{"compound": "delafossite CuO2Sc", "space_group": "R-3m", "system": "temperature: 300, mass of: Cu, mass: 10.0", "method": "Boltzmann equation in r²SCAN+U, with Cu's mass set to 10", "off-diagonal fraction of the phonon thermal conductivity at room temperature in an r2SCAN+U BTE calculation with the mass of one atomic species changed [%]": 0.57, "4ph share of the total scattering rate of heat-carrying phonons at room temperature (r2SCAN+U phonon BTE, mass substitution on one element) [%]": 12.3, "phonon mean free path at 50% cumulative lattice thermal conductivity at room temperature (BTE, r2SCAN+U, one element's mass changed) [nm]": 120.2, "a-axis lattice thermal conductivity at room temperature (BTE, r2SCAN+U, atomic mass of one element modified) [W/m-K]": 27.67, "κ_ph along b (300 K, Peierls–Boltzmann equation, r²SCAN+U, mass substitution on one element) [W/m-K]": 27.67, "lattice thermal conductivity along the c axis at room temperature (BTE, r2SCAN+U, one element's mass altered) [W/m-K]": 35.15}